According to r2SCAN, hexagonal GaSnSr [P63/mmc, no. 194] has a mean force-constant self-term for Sr of 66 N/m, a mean force-constant self-term for Ga of 88 N/m and a mean force-constant self-term for Sn of 93 N/m.

At the r2SCAN level, CuAl2-type NiTa2 shows a mean force-constant self-term for Ta of 177 N/m and a mean force-constant self-term for Ni of 206 N/m.

According to r2SCAN, tetragonal B2Ir5Mg2Zn [P4/mbm, no. 127] has a mean force-constant self-term for Mg of 99 N/m, a mean force-constant self-term for Ir of 233 N/m, a mean force-constant self-term for Zn of 182 N/m and a mean force-constant self-term for B of 176 N/m.

At the r2SCAN level, orthorhombic BeF4K2 [Pnma, no. 62] shows a mean force-constant self-term for K of 45 N/m, a mean force-constant self-term for Be of 316 N/m and a mean force-constant self-term for F of 123 N/m.

At the r2SCAN level, monoclinic BiMgO5P [P21/c, no. 14] shows a mean force-constant self-term for Bi of 223 N/m, a mean force-constant self-term for Mg of 157 N/m, a mean force-constant self-term for P of 990 N/m and a mean force-constant self-term for O of 302 N/m.

According to r2SCAN+U, CaZnCoF6 [P-31c] has a mean force-constant self-term for Ca of 140 N/m, a mean force-constant self-term for Zn of 184 N/m, a mean force-constant self-term for Co of 219 N/m and a mean force-constant self-term for F of 102 N/m.

At the r2SCAN+U level, Mn2SnO4 [Imma] shows a mean force-constant self-term for Mn of 149 N/m, a mean force-constant self-term for Sn of 412 N/m and a mean force-constant self-term for O of 184 N/m.

At the r2SCAN+U level, triclinic CoF6Rh [P-1, no. 2] shows a mean force-constant self-term for Co of 201 N/m, a mean force-constant self-term for Rh of 705 N/m and a mean force-constant self-term for F of 148 N/m.

At the r2SCAN+rVV10 level, rhombohedral MnS2Se4V2 [R3m, no. 160] shows a mean force-constant self-term for Mn of 159 N/m, a mean force-constant self-term for V of 215 N/m, a mean force-constant self-term for Se of 140 N/m and a mean force-constant self-term for S of 96 N/m.

According to r2SCAN+U, trigonal Ca2O3V [P-3m1, no. 164] has a mean force-constant self-term for Ca of 170 N/m, a mean force-constant self-term for V of 185 N/m and a mean force-constant self-term for O of 147 N/m.

At the r2SCAN level, chopinite Mg3O8P2 shows a mean force-constant self-term for Mg of 163 N/m, a mean force-constant self-term for P of 1047 N/m and a mean force-constant self-term for O of 353 N/m.

At the r2SCAN level, tetragonal As2PRbZn4 [P4/mmm, no. 123] shows a mean force-constant self-term for Rb of 23 N/m, a mean force-constant self-term for Zn of 72 N/m, a mean force-constant self-term for As of 122 N/m and a mean force-constant self-term for P of 83 N/m.

At the r2SCAN level, SrCu2O2 [I41/amd] shows a mean force-constant self-term for Sr of 96 N/m, a mean force-constant self-term for Cu of 178 N/m and a mean force-constant self-term for O of 185 N/m.

According to r2SCAN+rVV10, orthorhombic Cs2MnTe2 [Ibam, no. 72] has a mean force-constant self-term for Cs of 25 N/m, a mean force-constant self-term for Mn of 82 N/m and a mean force-constant self-term for Te of 67 N/m.

According to r2SCAN, tetragonal Hf2Si [I4/mcm, no. 140] has a mean force-constant self-term for Hf of 184 N/m and a mean force-constant self-term for Si of 175 N/m.

According to r2SCAN+U, orthorhombic HfMnO8Sb2 [Cmmm, no. 65] has a mean force-constant self-term for Mn of 152 N/m, a mean force-constant self-term for Hf of 361 N/m, a mean force-constant self-term for Sb of 542 N/m and a mean force-constant self-term for O of 226 N/m.